DFT results

C$_{16}$H$_{6}$F$_{4}$N$_{2}$O$_{2}$ [P2$_{1}$/c, monoclinic], at 4 GPa
functional: HSE06+D3(BJ)
remark: doubtful: the cell isn't fully relaxed
calculated smallest direct gap: 1.691 eV
hole mass (harmonic mean over directions): 3.293 m_e

Al3B4N7 [R3m], -0.5% uniaxial strain along [11-20]
functional: DFT-LDA
calculated smallest direct gap: 3.996 eV

BaSrAg2O8 [P1]
functional: r2SCAN meta-GGA
calculated smallest direct gap: 1.182 eV

In$_{2}$Al$_{2}$B$_{3}$N$_{7}$ [Imm2, orthorhombic]
functional: HSE06 hybrid DFT
calculated smallest direct gap: 2.861 eV

MgZn$_{5}$S$_{6}$ [C222, orthorhombic], uniaxially strained by -2% along [001]
functional: GW (G0W0 from PBEsol)
calculated smallest direct gap: 3.416 eV
median energy of the optical transitions: 7.535 eV

Cu2SnSe2Te [Cmc21], at 0.5 GPa
functional: HSE06 hybrid DFT
calculated smallest direct gap: 0.475 eV

K$_{2}$HgSiSe$_{4}$ [I$\bar{4}$2m, tetragonal]
functional: HSE06 hybrid DFT
calculated smallest direct gap: 2.960 eV
shear modulus (Hill average): 10.61 GPa
Young's modulus (Hill average): 27.41 GPa
elastic constant C11: 35.70 GPa
elastic constant C12: 13.25 GPa
elastic constant C13: 7.92 GPa

C7H3ClN2O2 [P-1], at 3 GPa
functional: HSE06+D3(BJ)
calculated smallest direct gap: 3.578 eV

Ga$_{2}$O$_{6}$BrCl [R3m, rhombohedral]
functional: DFT-LDA
calculated smallest direct gap: 3.142 eV

Zr$_{2}$Pt$_{2}$GaBi [I$\bar{4}$2d, tetragonal], biaxial ε$_{∥}$ = +2%, (110) plane
functional: TASK
calculated smallest direct gap: 1.081 eV

4H-zinc sulfide [P6$_{3}$mc, hexagonal]
functional: PBE0
calculated smallest direct gap: 4.230 eV
expt.: band gap = 3.85 eV (4H)

Ge2Bi2S5 [Cm]
functional: HSE12
calculated smallest direct gap: 1.211 eV

BaLa$_{2}$PdO$_{5}$ [P4/mbm, tetragonal]
functional: WC
calculated smallest direct gap: 2.408 eV

Sr4ZnCdPb4O2S12 [P-4]
functional: HSE06 hybrid DFT
calculated smallest direct gap: 1.956 eV
shear modulus (Hill average): 17.97 GPa
Young's modulus (Hill average): 46.68 GPa
elastic constant C11: 63.79 GPa
elastic constant C12: 31.31 GPa
elastic constant C13: 20.86 GPa

Ta3V3N10 [Amm2], +1% biaxial strain in the (001) plane, other dimensions held
functional: HSE06 hybrid DFT
calculated smallest direct gap: 1.431 eV

Al3N2As [Cmc21], +2.25% biaxial strain in the (001) plane
functional: HSE06 hybrid DFT
calculated smallest direct gap: 2.836 eV
hole mass (harmonic mean over directions): 0.933 m_e
energy relative to the unstrained cell: 13.24 meV/atom
mean in-plane stress, positive in tension: 6.799 GPa